Computed values

r²SCAN+rVV10 gives the (001) surface of LiIrP (P4/nmm) a work function Φ of 2.53 eV.